Computed values

Calculations on the (100) BaAl2Ge2 surface (I4/mmm) (6.4 Å slab) with HSE06 (remark: doubtful) yield a work function of 3.88 eV. Calculations on the (11-20) ordered Hg0.6Zn0.4Te surface (R3m) (6.7 Å slab) with HSE06 yield an ionization potential (IP) of 5.50 eV. Calculations on the (100) RbKSb2S4 surface (C2) (19.0 Å slab) with HISS yield an electron affinity χ of 2.76 eV. Calculations on O-site C (C_O) (site 2 of 2) in NaBaTa2O6 (C2/m) (1 of 18 replaced) with r2SCAN yield a unit cell dimension a of 8.027 Å, a b-axis length of 8.145 Å, a cell parameter along the c axis of 4.024 Å, an average distance from the dopant site to its 2 nearest neighbors of 1.981 Å and an atomic volume change ΔΩ/Ω0 of 0.974 %. With HSE06, we obtain for the (010) surface of Ga3Al2P5 (Imm2) (9.6 Å film) a theoretical smallest direct gap of 2.206 eV. Calculations on Sr2Au2Bi (Cmmm) with HSE06 yield an electronic DOS in a window of about ±0.2 eV centered on the Fermi energy of 0.225 states/eV per atom. Calculations on Y3Ru2Ni (P4/mmm) with HISS yield an electronic DOS in a window of about ±0.4 eV centered on the Fermi energy of 0.357 states/eV per atom. Calculations on the (110) FeCo2Pt5Ni2 surface (P4/mmm) (3.8 Å slab) with PBEsol+DMFT yield a largest persistent d-electron local moment in the paramagnet of 2.873 μB and a largest equal-time local magnetic moment of any d shell of 3.011 μB.